* Hf2CuAs4 in P-4m2: r2SCAN G-modulus 59.3 GPa, Young's modulus of elasticity 152 GPa, transverse contraction ratio 0.28, crystallographic density D_x 9.37 g/cm3, bulk modulus under hydrostatic loading 113 GPa, universal anisotropy index A^U 0.38